Computed values

formula & system & theory & remark & result \\
\hline
In2O3 with an amorphous structure & O atom (bonded to 3 In; 3.06 Å from the defect) at an O vacancy (charge 0; the missing O was bonded to 3 In; nearest metals In at 1.5 Å, In at 2.0 Å, In at 2.3 Å, In at 3.4 Å and In at 3.6 Å) & LAK on r²SCAN geometries & such values missed their lab check; a learned potential made the glass; it may ionize in a larger cell & quadrupole coupling C_Q of ¹⁷O 5.49 MHz \\
hexafluoroacetylacetone (enol) adsorbed on bare RuAl(110) & intact molecule, surface coverage 1.00 nm^-2 & vdW-DF2 & - & shortest bond from adsorbate C to surface Ru 2.18 Å \\
(001) face of bare monoclinic WO3 & ordered monolayer of the carboxylic acid C9H18O2 (R-COOH → RCOO* + H*, R = octyl, H* on a surface anion), grafting density 1.84 molecules/nm², 1 per simulation cell & rev-vdW-DF2 & this kind of calculation missed its lab check; protons moved, so the layer isn't quite the equation's product & monolayer thickness (from the uncoated surface's top atom to the molecules', not counting H) 4.3 Å \\
a free-standing (0001) film of 2 cation layers cut from wurtzite (P63mc) ZnO & 2×2 cell, with 2 × (OH⁻ added on the positive face and H⁺ added on the negative face) per 36 Å² cell & LDA on r²SCAN+rVV10 geometries & not checked against measurements; rough, as the bare film leaves this phase & energy change from the bare film (per pair of charges put on the faces, taking up H2O, negative if favorable) -0.697 eV \\